Calculated properties

magnesium orthovanadate (Mg<sub>3</sub>V<sub>2</sub>O<sub>8</sub>) in Cmce by r²SCAN with the gap of HSE06, with independent particles -> extinction coefficient κ of the film at a wavelength of 193 nm 0.87, Re(ñ) of the film at 193 nm 2.12
KAl2Ge2 in I4/mmm by r²SCAN, with independent particles -> extinction coefficient κ of the film at a wavelength of 193 nm 2.33, Re(ñ) of the film at 193 nm 0.47, thickness needed to block 193 nm light to OD 3 50 nm
gadolinium pyrogermanate (Gd<sub>2</sub>Ge<sub>2</sub>O<sub>7</sub>) in P1 by r²SCAN with the gap of HSE06, with independent particles -> extinction coefficient κ of the film at a wavelength of 193 nm 0.23, Re(ñ) of the film at 193 nm 2.36
Nd<sub>2</sub>Ni<sub>2</sub>Ga in Immm by r²SCAN, with independent particles -> extinction coefficient κ of the film at a wavelength of 193 nm 1.97, Re(ñ) of the film at 193 nm 1.24
La<sub>2</sub>Fe<sub>2</sub>Ni<sub>15</sub> in R-3m by r²SCAN, with independent particles -> extinction coefficient κ of the film at a wavelength of 193 nm 1.96, Re(ñ) of the film at 193 nm 1.04, thickness needed to block 193 nm light to OD 3 57 nm
BaSn(BO<sub>3</sub>)<sub>2</sub> in R-3 by r²SCAN with the gap of HSE06, with independent particles -> extinction coefficient κ of the film at a wavelength of 193 nm 0.07, Re(ñ) of the film at 193 nm 2.06
orthorhombic scandium tungstate by r²SCAN with the gap of HSE06, with independent particles -> extinction coefficient κ of the film at a wavelength of 193 nm 0.58, Re(ñ) of the film at 193 nm 2.65
CaGdSb in I4/mmm by r²SCAN, with independent particles -> extinction coefficient κ of the film at a wavelength of 193 nm 2.02, Re(ñ) of the film at 193 nm 1.27, thickness needed to block 193 nm light to OD 3 55 nm